First-principles data

Rb2PbMgF6 [Fm-3m] | r2SCAN meta-GGA | average Bader charge of Rb: 0.90 e | average Bader charge of Pb: 1.58 e | average Bader charge of Mg: 1.79 e | average Bader charge of F: -0.86 e
Ta<sub>2</sub>Nb<sub>3</sub>Mo<sub>2</sub> [R-3m] | r2SCAN meta-GGA | elastic shear modulus: 48.7 GPa | Young's modulus of elasticity: 135 GPa | Poisson coefficient: 0.39 | calculated density: 11.5 g/cm³ | modulus of hydrostatic compression: 207 GPa | universal elastic anisotropy (A<sub>U</sub>): 2.2